Computed values

Formula, System, Method, Remark, Result
perovskite-type SrTiO₃ in which barium replaces 1 of the strontium atoms in 4 formula units, "(111) film at -2% biaxial strain, space group Pm, pseudocubic axes a ≤ b ≤ c", PBEsol on r2SCAN+rVV10 geometries, not checked against measurements; for one orientation of the dopants, mean Born effective charge Z*_aa of Ba 2.75 e; ⟨Z*_bb⟩ of Ba 2.78 e; mean Z*_cc(Ba) 2.78 e; mean Born effective charge Z*_aa of Sr 2.57 e; ⟨Z*_bb⟩ of Sr 2.57 e; mean Z*_cc(Sr) 2.57 e
perovskite BaSnO3, "(111) film at -2% biaxial strain, space group R-3m, pseudocubic axes a ≤ b ≤ c", PBEsol on r2SCAN+rVV10 geometries, not checked against measurements, mean Born effective charge Z*_aa of Ba 2.79 e; ⟨Z*_bb⟩ of Ba 2.79 e; mean Z*_cc(Ba) 2.79 e; mean Born effective charge Z*_aa of Sn 4.41 e; ⟨Z*_bb⟩ of Sn 4.41 e; mean Z*_cc(Sn) 4.41 e
Ba₃Hf₂O₇ (Ruddlesden-Popper), "(001) film at +2% biaxial strain, space group I4/mmm, the ideal Ruddlesden-Popper cell's axes a ≤ b", PBEsol on r2SCAN+rVV10 geometries, not checked against measurements; functionals give different space groups, mean Born effective charge Z*_aa of Ba 2.60 e; ⟨Z*_bb⟩ of Ba 2.60 e; mean Z*_cc(Ba) 2.93 e; mean Born effective charge Z*_aa of Hf 5.64 e; ⟨Z*_bb⟩ of Hf 5.64 e; mean Z*_cc(Hf) 5.53 e
perovskite BaZrO3, "(001) film at -3% biaxial strain, space group I4/mcm, pseudocubic axes a ≤ b", PBEsol on r2SCAN+rVV10 geometries, not checked against measurements, mean Born effective charge Z*_aa of Ba 2.69 e; ⟨Z*_bb⟩ of Ba 2.69 e; mean Z*_cc(Ba) 2.86 e; mean Born effective charge Z*_aa of Zr 6.23 e; ⟨Z*_bb⟩ of Zr 6.23 e; mean Z*_cc(Zr) 5.79 e
perovskite BaTiO3 with 5 Sn for Ti in 8 formula units, "one quasi-random cell, stress-free, space group Amm2, pseudocubic axes a ≤ b ≤ c", PBEsol on r2SCAN+rVV10 geometries, not checked against measurements, mean Born effective charge Z*_aa of Ba 2.77 e; ⟨Z*_bb⟩ of Ba 2.79 e; mean Z*_cc(Ba) 2.79 e; mean Born effective charge Z*_aa of Ti 5.78 e; ⟨Z*_bb⟩ of Ti 5.61 e; mean Z*_cc(Ti) 5.61 e
perovskite-type SrTiO₃ in which barium replaces 3 of the strontium atoms in 8 formula units, "one quasi-random cell, stress-free, space group Cm, pseudocubic axes a ≤ b ≤ c", PBEsol on r2SCAN+rVV10 geometries, not checked against measurements, mean Born effective charge Z*_aa of Ba 2.75 e; ⟨Z*_bb⟩ of Ba 2.78 e; mean Z*_cc(Ba) 2.78 e; mean Born effective charge Z*_aa of Sr 2.58 e; ⟨Z*_bb⟩ of Sr 2.57 e; mean Z*_cc(Sr) 2.57 e
perovskite BaTiO3, "(001) film at +1% biaxial strain, space group Amm2, pseudocubic axes a ≤ b", PBEsol on r2SCAN+rVV10 geometries, not checked against measurements, mean Born effective charge Z*_aa of Ba 2.82 e; ⟨Z*_bb⟩ of Ba 2.82 e; mean Z*_cc(Ba) 2.74 e; mean Born effective charge Z*_aa of Ti 5.80 e; ⟨Z*_bb⟩ of Ti 5.80 e; mean Z*_cc(Ti) 6.87 e
perovskite-type BaZrO₃ in which calcium replaces 4 of the barium atoms in 8 formula units, "one quasi-random cell, stress-free, space group Pm, pseudocubic axes a ≤ b ≤ c", PBEsol on r2SCAN+rVV10 geometries, not checked against measurements, mean Born effective charge Z*_aa of Ba 2.65 e; ⟨Z*_bb⟩ of Ba 2.78 e; mean Z*_cc(Ba) 2.70 e; mean Born effective charge Z*_aa of Ca 2.59 e; ⟨Z*_bb⟩ of Ca 2.40 e; mean Z*_cc(Ca) 2.63 e
perovskite-type BaTiO₃ in which zirconium replaces 6 of the titanium atoms in 8 formula units, "one quasi-random cell, stress-free, space group P4mm, pseudocubic axes a ≤ b ≤ c", PBEsol on r2SCAN+rVV10 geometries, not checked against measurements; its symmetry isn't settled, mean Born effective charge Z*_aa of Ba 2.74 e; ⟨Z*_bb⟩ of Ba 2.74 e; mean Z*_cc(Ba) 2.78 e; mean Born effective charge Z*_aa of Zr 6.31 e; ⟨Z*_bb⟩ of Zr 6.31 e; mean Z*_cc(Zr) 6.11 e
perovskite-phase BaTiO₃ with 1 aluminum and 1 tantalum co-substituted for titanium in every 8 formula units, "lowest arrangement found, stress-free, space group Cm, pseudocubic axes a ≤ b ≤ c", PBEsol on r2SCAN+rVV10 geometries, not checked against measurements, mean Born effective charge Z*_aa of Ba 2.79 e; ⟨Z*_bb⟩ of Ba 2.79 e; mean Z*_cc(Ba) 2.82 e; mean Born effective charge Z*_aa of Ti 6.23 e; ⟨Z*_bb⟩ of Ti 6.23 e; mean Z*_cc(Ti) 6.24 e
perovskite-type SrTiO₃ in which barium replaces 3 of the strontium atoms in 4 formula units, "lowest arrangement found, (001) film clamped to the lattice of SrMoO3, space group Pm, pseudocubic axes a ≤ b", PBEsol on r2SCAN+rVV10 geometries, not checked against measurements; for one orientation of the dopants, mean Born effective charge Z*_aa of Ba 2.77 e; ⟨Z*_bb⟩ of Ba 2.77 e; mean Z*_cc(Ba) 2.80 e; mean Born effective charge Z*_aa of Sr 2.59 e; ⟨Z*_bb⟩ of Sr 2.59 e; mean Z*_cc(Sr) 2.63 e
perovskite-type SrTiO₃ in which barium replaces 3 of the strontium atoms in 4 formula units, "lowest arrangement found, (001) film clamped to the lattice of SrRuO3, space group P4mm, pseudocubic axes a ≤ b", PBEsol on r2SCAN+rVV10 geometries, not checked against measurements; for one orientation of the dopants, mean Born effective charge Z*_aa of Ba 2.76 e; ⟨Z*_bb⟩ of Ba 2.76 e; mean Z*_cc(Ba) 2.86 e; mean Born effective charge Z*_aa of Sr 2.57 e; ⟨Z*_bb⟩ of Sr 2.57 e; mean Z*_cc(Sr) 2.67 e